DFT results

compound	case	method	largest Cl–Zr–N bond angle [degrees]
gaseous ZrCl3(hmds)	name: (bis(trimethylsilyl)amido)trichlorozirconium	ωB97X-D3(BJ)	114